We ran BEEF-vdW on the (1 0 0) surface of Ni₂Fe₃ (Pmna) (thickness t = 8.0 Å) and found that its net moment is 1.9 μB per atom. When the (0 0 1) surface of NiIrO₄ (P2/c) (thickness t = 7.5 Å) is calculated with DFT (PBEsol), the net moment is 0.0 μB per atom. We ran DFT (PBEsol) on Sc2MnGe2 (P4/mbm) (remark: not the ground state) and found that its net moment is 0.5 μB per atom. When the (0 0 1) surface of NaCl-type CeSb (thickness t = 9.4 Å) is calculated with hybrid DFT (HSE06), the net moment is 0.5 μB per atom. When Sc3HfCu2 (P4mm) is calculated with hybrid DFT (HSE06), the net moment is 0.2 μB per atom. When a (10-10) film of TaCrAlC (about 8 Å thick (on the ordered crystal's own axes)) is calculated with HISS, the net moment is 0.6 μB per atom. When the (001) surface of VOF (P41212) (7.6 Å film) is calculated with DFT (r2SCAN), the net moment is 0.7 μB per atom. We ran MS0 on the (1 1 0) surface of MnMoNbTa (P4mm) (thickness t = 6.6 Å) (remark: doubtful: the cells may be in different spin or electronic states, so their differences needn't come from the stated change) and found that its net moment is 0.5 μB per atom. When the (0 1 0) surface of Mn₃NaO₆ (C2/m) (thickness t = 4.2 Å) is calculated with SOGGA, the net moment is 1.0 μB per atom. We ran hybrid DFT (HSE06) on a film, in (001) orientation, of AlIrMo (t_film ≈ 11 Å, surface ∥ parent {10-10}_hex, Ru replacing the outermost Al) and found that its net moment is 0.4 μB per atom. When the (1 0 0) surface of MnMg₃O₄ (I4/mmm) (thickness t = 4.3 Å) is calculated with HSE12 (remark: not the ground state), the net moment is 0.6 μB per atom. We ran DFT (LDA) on InCu₂Gd (Fm3̄m) and found that its net moment is 1.8 μB per atom. We ran rMS-RPBEl on the (1 0 0) surface of AlFe₂ (I4/mmm) (thickness t = 7.2 Å) and found that its net moment is 1.7 μB per atom. When the (0 0 1) surface of MoGe₂O₆ (C2/c) (thickness t = 10.6 Å) is calculated with HSEsol, the net moment is 0.1 μB per atom. When the (0 0 1) surface of Cu₈Fe (I4/mmm) (thickness t = 7.1 Å) is calculated with vdW-DF2 (remark: not the ground state), the net moment is 0.3 μB per atom. When ZnIrMnTi (F4̄3m) is calculated with DFT (PBEsol), the net moment is 0.5 μB per atom. When Fe₈Zr₂SiGe₃ (Amm2) is calculated with rVV10, the net moment is 0.5 μB per atom. We ran vdW-DF2 on a (10-10) film of Zr3Mn3Ge2Si (about 11 Å thick (on the ordered crystal's own axes), with Pb for the outermost Ge) and found that its net moment is 0.7 μB per atom. We ran DFT (r2SCAN) on the (001) surface of FeAu4 (I4/mmm) (9.9 Å film) and found that its net moment is 0.7 μB per atom. When the (0 1 0) surface of AlAg₂Mn₂S₆ (C2/m) (thickness t = 5.1 Å) is calculated with hybrid DFT (HSE06), the net moment is 0.6 μB per atom. When schreibersite (NiFe₂P) is calculated with DFT (LDA), the net moment is 0.9 μB per atom. We ran DFT (PBEsol) on the (0 1 0) surface of Ag₂Cr₂SbS₆ (C2/m) (thickness t = 5.4 Å) and found that its net moment is 0.5 μB per atom. We ran DFT (r2SCAN) on the (11-20) surface of Mn4AlC2As (P-6m2) (7.3 Å film) and found that its net moment is 1.3 μB per atom. We ran HISS on the (110) surface of FeRhPdZn (F-43m) (4.2 Å film) and found that its net moment is 1.1 μB per atom.